Calculated properties

r²SCAN run on TiLi2Al (Fm-3m) finished: lowest zone-centre optic mode frequency (negative when imaginary) = 241.4 cm^-1, electron-phonon coupling strength λ = 0.474, electron mean free path λ (300 K) = 3.140 nm